Mn5Ga6 (C2/m, no. 12), (2 0 -1)-oriented surface / DFT (r2SCAN) / surface energy: 1.20 J/m2
MgHgZn2Se4 (I-42m, no. 121), (0 0 1)-oriented surface / r2SCAN+rVV10 / surface energy: 0.63 J/m2
ScHfN2 (P63/mmc, no. 194), (10-10)-oriented surface / DFT (r2SCAN) / surface energy: 1.80 J/m2
Pb2ZrTiO6 (I4mm), (100) surface / DFT (r2SCAN) / surface energy: 0.99 J/m2
nickel disilicide (Fm-3m, no. 225), (3 1 1)-oriented surface, non-spin-polarized / DFT (r2SCAN) / surface energy: 1.39 J/m2
Ca2BiF (P4/nmm, no. 129), (1 1 1)-oriented surface / r2SCAN+rVV10 / surface energy: 0.60 J/m2
HgAl2S4 (I-4, no. 82), (1 1 4)-oriented surface / DFT (r2SCAN) / surface energy: 0.64 J/m2
Pd5Cd2In (I4/mmm), (100) surface / r2SCAN+rVV10 / surface energy: 1.59 J/m2
perovskite calcium ruthenium trioxide, (1 2 1)-oriented surface / DFT (r2SCAN) / surface energy: 1.43 J/m2
La3MgBi5 (P63/mcm, no. 193), (10-10)-oriented surface / r2SCAN+rVV10 / surface energy: 0.64 J/m2
BaAu3Cd2 (Pnma, no. 62), (2 0 1)-oriented surface / DFT (r2SCAN) / surface energy: 0.64 J/m2
sulfur (R-3, no. 148), (4-3-11)-oriented surface / r2SCAN+rVV10 / surface energy: 0.19 J/m2